* NiSn4 in #152: BEEF-vdW electronic DOS in a window of about ±0.4 eV centered on the Fermi energy 0.480 states/eV per atom
* AsS in #36: mBEEF electronic DOS in a window of about ±0.4 eV centered on the Fermi energy 0.403 states/eV per atom